{"formula": "Te2O3F2", "sg": "P-1", "xc": "r²SCAN+D4", "shear elastic modulus [GPa]": 23, "Young's modulus [GPa]": 54}
{"formula": "Zn3In2F8", "sg": "R-3m", "xc": "r²SCAN", "shear elastic modulus [GPa]": 8, "Young's modulus [GPa]": 21}
{"formula": "Sc6TeO12", "sg": "R-3", "xc": "r²SCAN", "shear elastic modulus [GPa]": 85, "Young's modulus [GPa]": 220}
{"formula": "B20 MnSi", "xc": "r²SCAN+rVV10", "shear elastic modulus [GPa]": 109, "Young's modulus [GPa]": 275}
{"formula": "CaMg3(CO3)4", "sg": "R32", "xc": "r²SCAN", "shear elastic modulus [GPa]": 47, "Young's modulus [GPa]": 124}
{"formula": "Sr5Mn5O13", "sg": "P4/m", "xc": "r²SCAN+U", "shear elastic modulus [GPa]": 86, "Young's modulus [GPa]": 213}
{"formula": "Hf3N", "sg": "R-3c", "xc": "r²SCAN", "shear elastic modulus [GPa]": 88, "Young's modulus [GPa]": 223}
{"formula": "velikite (Cu2HgSnS4)", "xc": "r²SCAN", "shear elastic modulus [GPa]": 25, "Young's modulus [GPa]": 66}